Computed values

r2SCAN ΔSCF gives an In atom (with a share of the trapped electrons; neighbours O at 2.14, 2.18 and 2.31 Å; nearest metal Ga at 2.70 Å; 3.66 Å from the defect) at interstitial H (charge -1; as a hydroxyl; nearest metals In at 2.6 Å, In at 2.8 Å, Ga at 2.9 Å, Ga at 3.0 Å and Ga at 3.4 Å) in amorphous In-Ga oxide (In:Ga = 1:2) (remark: not checked against measurements; a learned potential made the glass; metals trap two of the electrons, and in HSE06 such forms are almost never as stable as charge +1; without the cell's charged background, about 0.2 eV higher per unit of positive charge) a XPS chemical shift ΔEb of the In 3d level relative to its mean in the defect-free film of 0.30 eV.
HSE06 ΔSCF on r2SCAN geometries gives the Al–vacancy complex (AlGa–VO) in ZnGaInO4 (No. 10) (Ga and Zn ordered in rows, charge +2, on the O site with 1 Ga at 1.94 Å and 3 In at 2.21 to 2.23 Å, atom: In with 5 O at 2.10 to 2.20 Å, 2.4 Å from the defect) (remark: such values missed their lab check, which had only other elements) a ΔEB(In 3d) relative to the same site in the perfect lattice of 0.99 eV and an In 3d core-level binding energy shift relative to the average over In sites in the perfect crystal of 1.01 eV.
r2SCAN ΔSCF predicts that Sb replacing In (SbIn) in cubic In2O3 (charge +2, on the In site with 6 O at 2.18 Å, atom: In with 6 O at 2.10 to 2.33 Å, 3.4 Å from the defect) (remark: such values missed their lab check, which had only other elements) has a ΔEB(In 3d) relative to the same site in the perfect lattice of 0.86 eV, an In 3d core-level binding energy shift relative to the average over In sites in the perfect crystal of 0.87 eV, an In 3d BE shift due to initial-state effects, relative to the same lattice site in the pristine bulk of 0.86 eV and a final-state relaxation contribution to the In 3d BE shift from the perfect-lattice value at the same site of 0.00 eV.
LAK ΔSCF on r2SCAN geometries gives an In atom (neighbours O at 2.16, 2.17, 2.23, 2.25 and 2.34 Å; H at 1.84 Å; nearest metal Ga at 3.19 Å; 1.84 Å from the defect) at interstitial H (charge -1; as H on metal; nearest metals In at 1.8 Å, In at 1.9 Å, Ga at 2.7 Å, Ga at 3.2 Å and In at 3.4 Å) in amorphous phase of In-Ga-Zn-O with 2:2:1 cation stoichiometry (remark: not checked against measurements; a learned potential made the glass; usually not the lowest form at this charge; without the cell's charged background, about 0.2 eV higher per unit of positive charge) a XPS chemical shift ΔEb of the In 3d level relative to its mean in the defect-free film of -0.36 eV.
LAK ΔSCF on r2SCAN geometries predicts that an In atom (neighbours O at 2.12, 2.19, 2.21, 2.24 and 2.30 Å; H at 1.83 Å; nearest metal Ga at 3.14 Å; 1.83 Å from the defect) at interstitial H (charge -1; as H on metal; nearest metals In at 1.8 Å, In at 2.1 Å, Zn at 2.5 Å, Ga at 2.5 Å and Zn at 3.2 Å) in amorphous phase of In-Ga-Zn-O with 4:2:3 cation stoichiometry (remark: not checked against measurements; a learned potential made the glass; usually not the lowest form at this charge; without the cell's charged background, about 0.2 eV higher per unit of positive charge) has a XPS chemical shift ΔEb of the In 3d level relative to its mean in the defect-free film of -0.28 eV.
LAK ΔSCF on r2SCAN geometries predicts that a random atom in amorphous phase of In-Ga-Zn-O with 3:1:2 cation stoichiometry (defect-free) (remark: not checked against measurements; a learned potential made the glass) has an average In 3d chemical shift from the mean indium binding energy in the defect-free film (14 sites) of -0.01 eV, a lowest of 14 site-resolved indium 3d binding-energy shifts, with the indium mean in the defect-free film taken as zero of -0.32 eV, a maximum ΔEB(In 3d) over 14 sites, referenced to the mean for In in the defect-free film of 0.31 eV, an In 3d XPS BE shift variability between sites (1 SD, n = 14) of 0.22 eV, an average In 3d binding energy shift of the 10 In atoms coordinated by 5 O, with respect to the In average in the defect-free film of 0.03 eV and an average In 3d binding energy shift of the 4 In atoms coordinated by 6 O, with respect to the In average in the defect-free film of -0.11 eV.
r2SCAN ΔSCF on HSE06 geometries gives an In atom (bonded to 5 O at 2.06 to 2.22 Å; 2.2 Å from the defect's centre; 1.0 Å into the amorphous InGa3Zn2O8 from the interface) at an O vacancy (charge +2; 2.5 Å into the amorphous InGa3Zn2O8 from the interface) in a stack of HfO2 on InGa3Zn2O8 (both amorphous) (remark: atoms' shifts narrowly missed their lab check; one small model of the interface; includes a wider rearrangement of the stack) an In 3d chemical shift from the average binding energy in the bulk-like region of the amorphous InGa3Zn2O8 in the absence of the defect of 0.49 eV.
LAK ΔSCF on r2SCAN geometries predicts that an In atom (neighbours O at 2.10, 2.10, 2.12, 2.17 and 2.21 Å; nearest metal In at 3.17 Å; 2.52 Å from the defect) at an O vacancy (charge +2; the missing O was bonded to 3 In and 1 Ga; nearest metals Ga at 1.9 Å, In at 2.3 Å, In at 2.5 Å, In at 2.5 Å and In at 3.4 Å) in amorphous In-Ga oxide (In:Ga = 3:1) (remark: not checked against measurements; a learned potential made the glass; includes a lasting rearrangement of the glass; without the cell's charged background, about 0.2 eV higher per unit of positive charge) has a XPS chemical shift ΔEb of the In 3d level relative to its mean in the defect-free film of 0.16 eV.